Within PBE, Mg4CoPt4Sn6 (R3m) is found to have an E_f of -0.51 eV per atom.
Within LDA, FeMnPd5Pt (#47) (remark: doubtful: it includes the strain energy of another functional's geometry) is found to have an E_f of -0.11 eV per atom.
Within PBE, C6Cr22W (#225) is found to have an E_f of -0.04 eV per atom.
Within PBEsol, Ge2IrPd (#26) is found to have an E_f of -0.46 eV per atom.
Al2BP4Sc (#156) was studied in PET-MAD-S 1.6 (machine-learned potential), where its E_f equals -0.48 eV per atom.
ClSZn (#11) was studied in PBE+D3(BJ), where its E_f equals -0.76 eV per atom.
Within LDA, MgSnO3 (magnesium metastannate) (#99) is found to have an E_f of -2.09 eV per atom.
Within r2SCAN, CoGe2Ni2PdSi2 (#6) is found to have an E_f of -0.33 eV per atom.
Within MACE-MPA-0 (machine-learned potential), LaNaO6Ru2 (#44) is found to have an E_f of -1.84 eV per atom.
HfS2 (I41/amd) was studied in PBE, where its E_f equals -1.46 eV per atom.
AsBiTe2 (#156) was studied in vdW-DF-cx, where its E_f equals -0.09 eV per atom.
ZnSnN2 (zinc tin nitride) (#187) was studied in PBE+D3 (remark: doubtful: it includes the strain energy of another functional's geometry), where its E_f equals 0.72 eV per atom.
Ge2S3Se (#156) was studied in MACE-MPA-0 (machine-learned potential) (remark: doubtful: it includes the strain energy of another functional's geometry), where its E_f equals -0.14 eV per atom.
Within PBEsol, Cd3SSeTe (#44) is found to have an E_f of -0.50 eV per atom.
In the lab, Fe2Zr (Fd-3m) shows a formation enthalpy of -75 kJ/mol. C15 Fe2Zr (#227) was studied in PBE, where its E_f equals -0.29 eV per atom.
Within r²SCAN+D3(BJ), In4S3Se (#187) is found to have an E_f of -0.72 eV per atom.
Al7Si (#123) was studied in BLYP, where its E_f equals 0.09 eV per atom.
TiSiC2 (P3m1) was studied in PET-OMat-S (machine-learned potential), where its E_f equals -0.15 eV per atom.
Tl2Co2B2O7 (P-31c) was studied in PBE+U, where its E_f equals -1.82 eV per atom.
Within PET-OMat-S (machine-learned potential), Si8TaV2Zr (#21) is found to have an E_f of -0.43 eV per atom.
Within PET-MAD-S 1.6 (machine-learned potential), Cd2S7SeZn6 (#8) is found to have an E_f of -0.93 eV per atom.
Within PBE, AgAl2Ni (#166) (remark: doubtful: it includes the strain energy of another functional's geometry) is found to have an E_f of -0.21 eV per atom.
Within PBE, NPbSbZr (#156) is found to have an E_f of -0.51 eV per atom.
HfSi2 (P6/mmm) was studied in r2SCAN, where its E_f equals -0.13 eV per atom.
Within PET-OMat-S (machine-learned potential), Co6Mn (#63) is found to have an E_f of 0.23 eV per atom.
Experiment gives PbF2 (Pnma) a formation enthalpy of -677 kJ/mol (orthorhombic). Within PET-MAD-S 1.6 (machine-learned potential), α-plumbous fluoride (#62) (remark: doubtful: it includes the strain energy of another functional's geometry) is found to have an E_f of -2.59 eV per atom.
Within PBEsol, Lu3Sc2N5 (R-3m) is found to have an E_f of -2.27 eV per atom.
Within PET-OMat-S (machine-learned potential), a 2D sheet of MoSe3TeTi is found to have an E_f of -0.69 eV per atom.
Within rev-vdW-DF2, Cu3O8Sn5 (#99) is found to have an E_f of -1.10 eV per atom.
Within SevenNet-l3i5 (machine-learned potential), GaInS6Sc2 (#164) is found to have an E_f of -1.02 eV per atom.
Within PBEsol, CoMoSi2Zr (#119) is found to have an E_f of -0.49 eV per atom.
Within PBEsol, O6ScTlZr2 (#38) is found to have an E_f of -2.82 eV per atom.